Computed values

clean Cu(100) single-crystal surface, ordered monolayer of the thiol C12H23F3S (R-SH → RS* + ½ H2, R = 12,12,12-trifluorododecyl), 3.16 molecules per square nanometre, with 1 in the computational cell by BEEF-vdW on rev-vdW-DF2 geometries (remark: not checked against measurements; without the metal adatoms that real thiolates bind) => reaction energy per molecule relative to the uncoated surface and gas-phase molecules (negative = favorable) -1.93 eV
bare W(110), ordered monolayer of the phosphonic acid C6H6F9O3P (R-PO(OH)2 → RPO3H* + ½ H2, R = 1H,1H,2H,2H-perfluorohexyl), 3.54 molecules per nm², 1 per cell by BEEF-vdW on rev-vdW-DF2 geometries (remark: not checked against measurements) => reaction energy per molecule relative to the uncoated surface and gas-phase molecules (negative = favorable) -2.59 eV, WF of the uncoated surface 5.06 eV
clean Mo(110) single-crystal surface, ordered monolayer of the phosphonic acid C6H6F9O3P (R-PO(OH)2 → RPO3H* + ½ H2, R = 1H,1H,2H,2H-perfluorohexyl), 3.58 molecules per square nanometre, with 1 in the computational cell by optB88-vdW on rev-vdW-DF2 geometries (remark: not checked against measurements) => reaction energy per molecule relative to the uncoated surface and gas-phase molecules (negative = favorable) -3.47 eV
bare α-Al2O3(0001), ordered monolayer of the phosphonic acid C2H7O3P (R-PO(OH)2 → RPO3H* + H*, R = ethyl, H* on a surface anion), 5.11 molecules per nm², 1 per cell by BEEF-vdW on rev-vdW-DF2 geometries (remark: not checked against measurements; protons moved, so the layer isn't quite the equation's product; includes a rearrangement of the surface) => reaction energy per molecule relative to the uncoated surface and gas-phase molecules (negative = favorable) -2.91 eV